Si(111), with one OH on each top Si atom, reaction O-H* + MoO2Cl2 → O-MoO2Cl* + HCl (first ligand exchange), 1.15 nm² cell
functional: transition-state theory on rev-vdW-DF2//r2SCAN+rVV10
remark: r2SCAN+rVV10 missed its lab check on barriers
log10 of the rate constant of crossing the barrier in s⁻¹ (from the adsorbed state, 300 °C): 7.1
log10 of the rate constant of crossing the barrier in s⁻¹ (from the adsorbed state, 400 °C): 8.0

α-cristobalite SiO2(101) with 4.9 single silanols per nm², reaction O-H* + SiMe3Cl → O-SiMe2Cl* + CH4 (first ligand exchange), 1.63 nm² cell
functional: transition-state theory on ωB97M-V//r2SCAN+rVV10
remark: r2SCAN+rVV10 missed its lab check on barriers; a lower path may exist; other bonds change too
log10 of the rate constant of crossing the barrier in s⁻¹ (from the adsorbed state, 300 °C): -4.9
log10 of the rate constant of crossing the barrier in s⁻¹ (from the adsorbed state, 400 °C): -2.4